Q: What does PBEsol ΔSCF on r2SCAN geometries give for an added Mg atom (bonded to 5 O at 1.91 to 2.08 Å; 3.1 Å into the amorphous HfO2 from the electrode's outer plane) at Mg on Hf's site (3.1 Å into the amorphous HfO2 from the electrode's outer plane) in a stack of metal-insulator-metal stack (amorphous HfO2, TiN(001) electrodes, O excess of 5.2 atoms/nm²) (remark: atoms' shifts narrowly missed their lab check; one small model of the interface; the stack has a lower, rebuilt form; the oxide's binding energies are probably too high)?
A: The Mg 2p BE (vs. EF, calibrated to one measured line) is 49.08 eV.